Computed values

With PBEsol, we obtain for Mn substituting for Ta in TaNb2Al (P4/mmm) (1 in 8) an energy of substitution of 0.9 eV.